formula; space group; system; functional; result
Ni₂Si; I4/mmm; on the lattice of Pt2Si; PBEsol; "mean nearest-neighbour (NN) spacing 2.463 Å; avg. NN distance at the Ni site (10 neighbors) 2.691 Å"
Sc₂GaN₃; P3̄m1; on the lattice of Sc2InN3; PBEsol; "mean nearest-neighbour (NN) spacing 2.255 Å; avg. NN distance at the Ga site (6 neighbors) 2.232 Å"
zinc-blende ZnSe; F-43m; -2.4% uniaxial strain along [001], other dimensions held; PBEsol; "mean nearest-neighbour (NN) spacing 2.419 Å; minimum first-shell distance around Zn 2.419 Å; longest Zn bond length in the first coordination shell 2.419 Å"
Os; P63/mmc; +1.6% biaxial strain in the (0001) plane, other dimensions held; PBEsol; "mean nearest-neighbour (NN) spacing 2.684 Å; minimum first-shell distance around Os 2.684 Å; longest Os bond length in the first coordination shell 2.772 Å"
YGaN₂; P4̄m2; +1.5% biaxial strain in the (110) plane, other dimensions held; PBEsol; "mean nearest-neighbour (NN) spacing 2.087 Å; minimum first-shell distance around Ga 2.039 Å; longest Ga bond length in the first coordination shell 2.039 Å"
bcc Mo; -; +1.5% shear strain between [110] and [001]; PBEsol; "mean nearest-neighbour (NN) spacing 2.692 Å; minimum first-shell distance around Mo 2.692 Å; longest Mo bond length in the first coordination shell 2.730 Å"
zincblende GaAs; F4̄3m; -1.5% uniaxial strain along [110], other dimensions held; PBEsol; "mean nearest-neighbour (NN) spacing 2.435 Å; minimum first-shell distance around As 2.435 Å; longest As bond length in the first coordination shell 2.446 Å"
NaYSe2; R-3m; on the lattice of NaInSe2; PBEsol; "mean nearest-neighbour (NN) spacing 2.847 Å; avg. NN distance at the Y site (6 neighbors) 2.814 Å"